Calculated properties

| compound | functional | valence band lineup (CaCN2 measured from Ca2Al2O5) [eV] | conduction band lineup (CaCN2 measured from Ca2Al2O5) [eV] |
|---|---|---|---|
| CaCN2(01-12) (R-3m)/Ca2Al2O5(010) (Ima2) heterointerface | r2SCAN+rVV10 with HSE06 band edges | 0.744 | 0.309 |